We ran hybrid DFT (HSE06) on an O vacancy with added S near the interface of SiO2 on Si3N4 (d_int = 0.2 Å (in a-Si3N4, from interface #1)) (remark: one site in one model; the carrier is trapped on other atoms nearby; not checked against measurements) and found that its binding energy of S relative to a free S atom (positive if bound), Fermi level at the CBM of amorphous Si3N4 is 3.10 eV.
When an O vacancy with added S near the interface of amorphous Al2O3 on amorphous InGaZnO4 (1.5 Å into the amorphous InGaZnO4 from interface 1) is calculated with hybrid DFT (HSE06) (remark: one site in one model; a nearby site is lower; a lower state of another sort isn't counted; a lower structure may be missing; not checked against measurements), the binding energy Eb referenced to an isolated S atom, positive for a bound state, with the defect charge unchanged at +2 is 2.90 eV, the S binding energy with EF at the valence band edge of a-InGaZnO4 (free-atom reference, positive = bound) is 2.90 eV, the detachment energy of sulfur as a free atom when the Fermi level lies at midgap of amorphous InGaZnO4 is 2.90 eV and the binding energy of S relative to a free S atom (positive if bound), Fermi level at the CBM of amorphous InGaZnO4 is 4.36 eV.
When O vacancy with added S near the amorphous SiO2/amorphous InGaZnO4 interface (model 2) (d_int = 0.5 Å (in a-InGaZnO4, from interface #1)) is calculated with HISS (remark: one site in one model; includes a wider rearrangement of the stack; a lower structure may be missing; not checked against measurements), the binding energy Eb referenced to an isolated S atom, positive for a bound state, with the defect charge unchanged at +2 is 2.16 eV and the detachment energy of sulfur as a free atom when the Fermi level lies at midgap of amorphous InGaZnO4 is 2.16 eV.
We ran hybrid DFT (HSE06) on S-decorated O vacancy near the interface of amorphous HfO2 on amorphous InGaZnO4 (d_int = 0.8 Å (in a-InGaZnO4, from interface #1)) (remark: one site in one model; includes a wider rearrangement of the stack; not checked against measurements) and found that its binding energy Eb referenced to an isolated S atom, positive for a bound state, with the defect charge unchanged at +1 is 3.74 eV and its binding energy Eb referenced to an isolated S atom, positive for a bound state, with the defect charge unchanged at 0 is 4.23 eV.
We ran hybrid DFT (HSE06) on S-decorated O vacancy near the interface of amorphous Al2O3 on amorphous InGaZn4O7 (d_int = 0.2 Å (in a-Al2O3, from interface #1)) (remark: one site in one model; a nearby site is lower; a lower state of another sort isn't counted; a lower structure may be missing; not checked against measurements) and found that its binding energy Eb referenced to an isolated S atom, positive for a bound state, with the defect charge unchanged at +2 is 2.29 eV, its detachment energy of sulfur as a free atom when the Fermi level lies at midgap of amorphous InGaZn4O7 is 2.29 eV and its binding energy of S relative to a free S atom (positive if bound), Fermi level at the CBM of amorphous InGaZn4O7 is 4.40 eV.
We ran hybrid DFT (HSE06) on a regular Si-Si bond with added S near the SiO2/Si(001) interface (model 2) (distance from interface 1 into the Si: 1.9 Å) (remark: one site in one model; not checked against measurements) and found that its binding energy Eb referenced to an isolated S atom, positive for a bound state, with the defect charge unchanged at +2 is 4.01 eV and its binding energy Eb referenced to an isolated S atom, positive for a bound state, with the defect charge unchanged at +1 is 3.95 eV.
When S-decorated O vacancy near the interface of amorphous HfO2 on amorphous InGa3Zn2O8 (d_int = 0.2 Å (in a-HfO2, from interface #1)) is calculated with HISS (remark: one site in one model; includes a wider rearrangement of the stack; a lower structure may be missing; not checked against measurements), the binding energy Eb referenced to an isolated S atom, positive for a bound state, with the defect charge unchanged at +2 is 1.94 eV, the S binding energy with EF at the valence band edge of a-InGa3Zn2O8 (free-atom reference, positive = bound) is 8.48 eV, the detachment energy of sulfur as a free atom when the Fermi level lies at midgap of amorphous InGa3Zn2O8 is 4.67 eV and the binding energy of S relative to a free S atom (positive if bound), Fermi level at the CBM of amorphous InGa3Zn2O8 is 3.05 eV.
When an O vacancy with added S near the interface of amorphous Al2O3 on bixbyite In2O3(001) (0.1 Å into the amorphous Al2O3 from interface 1) is calculated with DFT (r2SCAN) (remark: one site in one model; includes a wider rearrangement of the stack; not checked against measurements), the binding energy Eb referenced to an isolated S atom, positive for a bound state, with the defect charge unchanged at +1 is 1.85 eV and the binding energy Eb referenced to an isolated S atom, positive for a bound state, with the defect charge unchanged at 0 is 3.00 eV.